Simulation summary

[ωB97M-V//ωB97X-D3(BJ)] gaseous Co(CO)2(NO)(py), name: dicarbonyl(nitrosyl)(pyridine)cobalt (remark: spin-contaminated): Co 3d share of the extra electron's orbital in the fragmented anion = 87 %, Co 4s share of the extra electron's orbital in the fragmented anion = 11 %, root-mean-square radius of the extra electron's orbital in the fragmented anion = 1.0 Å